formula, symmetry, case, method, remark, result
WMo14Al, P4/mmm, -, HSE12, -, electronic density of states near the Fermi level (within about 0.4 eV) 0.402 states/eV per atom
C8Si5Ta3, "Pm, #6", "neutral tantalum monovacancy (site 2 of 3), supercell of 32 atoms", DFT (r2SCAN), -, electronic density of states near the Fermi level (within about 0.4 eV) 0.188 states/eV per atom
B2 TiRu, Pm-3m, "Na substituting for Ti, 1 in 16", DFT (r2SCAN), -, electronic density of states near the Fermi level (within about 0.4 eV) 0.289 states/eV per atom
RhRuTi2, "Fm-3m, #225", "neutral titanium monovacancy, supercell of 32 atoms", r²SCAN+rVV10, doubtful, electronic density of states near the Fermi level (within about 0.4 eV) 0.760 states/eV per atom
Ta2Mo2Se5Te3, P3m1, "I substituting for Te (site 1 of 3), 1 in 9", rVV10, -, electronic density of states near the Fermi level (within about 0.4 eV) 0.398 states/eV per atom; largest atomic spin magnetic moment 0.000 μB
GaLaMgPd2, "I-4m2, #119", -, SOGGA, -, electronic density of states near the Fermi level (within about 0.4 eV) 0.590 states/eV per atom
Pt2Te3, C2/m, "Bi substituting for Pt (next to 6 Te), 1 in 12", r²SCAN-L, -, electronic density of states near the Fermi level (within about 0.4 eV) 0.393 states/eV per atom
MoVS4, -, "neutral V-on-Mo antisite in a sheet, 36-atom cell", DFT (LDA), -, electronic density of states near the Fermi level (within about 0.4 eV) 0.557 states/eV per atom
Pt3Ru5, "Cmm2, #35", "neutral platinum antisite on the ruthenium site (next to 5 Pt and 7 Ru), supercell of 32 atoms", hybrid DFT (HSE06), -, electronic density of states near the Fermi level (within about 0.4 eV) 0.923 states/eV per atom
As2C2Hf3V, "P3m1, #156", -, DFT (LDA), -, electronic density of states near the Fermi level (within about 0.4 eV) 0.472 states/eV per atom
C2Mn2Sc, "Fddd, #70", -, hybrid DFT (HSE06), -, electronic density of states near the Fermi level (within about 0.4 eV) 0.336 states/eV per atom
Ti2MoRh9, P4/mmm, "neutral Rh vacancy (site 3 of 4), 48-atom cell", BEEF-vdW, -, electronic density of states near the Fermi level (within about 0.4 eV) 0.794 states/eV per atom